DFT results

Ag16Hg8Ge7WS32 (P1, #1); r²SCAN; mass per unit volume 5.63 g cm⁻³; decomposition energy (negative if stable) 34 meV/atom; atomisation energy per atom 3.09 eV/atom
Pu2Al3Si4 (Cmce), (101) surface; r²SCAN; γ_surf 1.09 J/m^2
Fe10O11 (P-1, #2); r2SCAN+U; volume per atom 10.4 A^3/atom
WMo (201) surface (Cmmm, #65); r²SCAN; γ_surf 3.72 J/m^2
Pd8Al21 (I41/a); r²SCAN; volume per atom 15.5 A^3/atom
AgZn3GaS5 (P1, #1); a learned potential, on slabs that it relaxed and DFT didn't; ⟨γ⟩_Wulff (MLIP-relaxed slabs, not DFT-relaxed) 0.66 J/m^2; surface area share of the dominant form in the equilibrium morphology (slabs relaxed by ML potential, not DFT) 21 %; flatness of the Wulff polyhedron based on surface slabs relaxed only with a machine-learned force field 1.19; elongation of the Wulff polyhedron based on surface slabs relaxed by a machine-learned force field instead of DFT 1.31; Wulff shape sphericity (MLIP-relaxed slabs, no DFT relaxation) 0.91
MgZr3O (Cmcm, #63), Co(i) defect; r²SCAN; single-atom cobalt binding energy in the host -0.99 eV; relaxation volume Ω_rel of an interstitial cobalt atom 10.0 Å³; ΔM_tot of the cell on adding one Co atom 1.09 μB
Nb7Ni6 (R-3m), (10-14) surface; r²SCAN; work function φ 3.97 eV
In16SbAs15 (I-43m); r2SCAN+rVV10; G 28 GPa; Young modulus 72 GPa
KTlGeTe5 (I4/mcm, #140); r2SCAN+rVV10; mass per unit volume 6.04 g cm⁻³; decomposition energy (negative if stable) 15 meV/atom; atomisation energy per atom 2.85 eV/atom
MgTiGa2 (110) surface (P4/mmm, #123); r²SCAN; work function φ 3.81 eV
CaLaMgSbO6 (Pc, #7); HSE; magnetization M 0.00 Bohr magnetons per atom
SmCoGa5 (P4/mmm); r²SCAN; mass per unit volume 7.62 g cm⁻³; decomposition energy (negative if stable) 8 meV/atom; density of states at the Fermi level 0.26 per eV per atom
Ba2CdS3 (Pnma, #62); r2SCAN+rVV10; mass per unit volume 4.80 g cm⁻³; decomposition energy (negative if stable) -28 meV/atom; atomisation energy per atom 4.44 eV/atom
NaPd6Sn4 (P-6m2, #187); r²SCAN; magnetization M 0.00 Bohr magnetons per atom
Pb8MnGe7F48 (P-1, #2); PBE0 (remark: the magnetic order is undecided); magnetization M 0.05 Bohr magnetons per atom
SrSiO3 (Pm-3m), Ga on Si's site; r2SCAN, against HSE06's band edges; E_A − E_V 0.51 eV; deepest defect energy level (above the VBM or below the CBM, whichever is closer) 0.51 eV
Sc11Nb3O24 (P1, #1); r2SCAN+rVV10; volume per atom 11.3 A^3/atom
zincblende magnesium selenide; HSE; computed minimum direct energy gap 3.64 eV; vs measured: band gap 4.0 eV (zincblende)
Rb12O5F2 (C2/m); r²SCAN; volume per atom 26.4 A^3/atom
Cd3Zn2TeSe4 (Imm2, #44); r2SCAN+rVV10; volume per atom 26.8 A^3/atom
CaYAl4 (311) surface (F-43m, #216); r²SCAN; γ_surf 1.14 J/m^2
YCo2GeC (Cmcm, #63); r²SCAN; G 87 GPa; Young modulus 218 GPa
Sc5SeS4 (R-3m, #166); r²SCAN; magnetization M 0.00 Bohr magnetons per atom